With r2SCAN+rVV10, we obtain for Sc$_{2}$V$_{2}$C$_{3}$(20-1) surface [C2/m] a surface energy of 2.65 J/m².

Calculations on Hf$_{3}$ZrN(101) surface [P2/m] with r2SCAN+rVV10 yield a surface energy of 2.17 J/m².

With DFT (r2SCAN), we obtain for Nb$_{2}$Fe$_{3}$Al(11-22) surface [P6$_{3}$/mmc] a vacuum work function of 4.14 eV.

With r2SCAN+D4, we obtain for Sb2TeS6 [C2/m] a magnetic moment of 0.00 Bohr magnetons per atom.

Calculations on Mg$_{8}$ZnN$_{6}$ [P6$_{3}$/mcm] with DFT (r2SCAN) yield a formation enthalpy of -0.79 eV/atom.

With hybrid DFT (HSE06), we obtain for Rb$_{2}$Zn$_{3}$F$_{8}$ [C2/m] a calculated min. direct gap of 6.79 eV.

With DFT (r2SCAN), we obtain for Sc2AsSe [P63/mmc] a mean atomic volume of 20.6 Å^3/atom.

Calculations on TbNiGe2 [Immm] with DFT (r2SCAN) yield a theoretical density of 8.60 g/cm^3, a formation energy with respect to competing phases of 19 meV per atom and a N(E$_{F}$) of 0.37 per eV per atom.

With DFT (r2SCAN), we obtain for YMg$_{4}$Ga$_{2}$ [P4$_{2}$/mnm] an elastic shear modulus of 26 GPa and a modulus of elasticity in tension of 68 GPa.

Calculations on the (010) surface of Ag2S [Cmcm] with r2SCAN+rVV10 yield an IP of 6.14 eV.

Calculations on interstitial H in HgCdSeS [R3m] with the study of a defect (r2SCAN, against HSE06's band edges) yield an energy of formation of the defect with the Fermi energy at the gap centre, in the growth limit that favours it of 0.66 eV.

Calculations on AgS2O6F2 [P21/c] with r2SCAN+rVV10 (remark: the magnetic order is undecided) yield a largest atomic magnetic moment of 0.51 μ_B, a spontaneous magnetization of 0.07 T and an energy of the lowest non-ferromagnetic order relative to the ferromagnetic state of 1 meV per magnetic atom.